{"compound": "α-bismuth tetratitanate", "method": "r²SCANh", "net spin moment [μB per atom]": 0.0}
{"compound": "SrCa2Si2As4", "space_group": "C2/c", "method": "r2SCAN", "net spin moment [μB per atom]": 0.0}
{"compound": "D0a NbNi3", "method": "r2SCAN", "net spin moment [μB per atom]": 0.0}
{"compound": "ScHfNb2C4 (scandium hafnium niobium carbide)", "space_group": "R3m", "method": "r2SCAN", "net spin moment [μB per atom]": 0.0}
{"compound": "Ag2MgSnSe4 (silver magnesium tin selenide)", "space_group": "P-42m", "method": "r2SCAN", "net spin moment [μB per atom]": 0.0}
{"compound": "Na-Au-In compound NaAuIn2", "space_group": "Cmcm", "method": "r2SCAN", "net spin moment [μB per atom]": 0.0}
{"compound": "TaNb2VTe8 (tantalum niobium vanadium telluride)", "space_group": "P-3m1", "method": "r2SCAN", "remark": "the magnetic order is undecided", "net spin moment [μB per atom]": 0.2}
{"compound": "Y-Ag compound Y2Ag3", "space_group": "I4/mmm", "method": "r2SCAN", "net spin moment [μB per atom]": 0.0}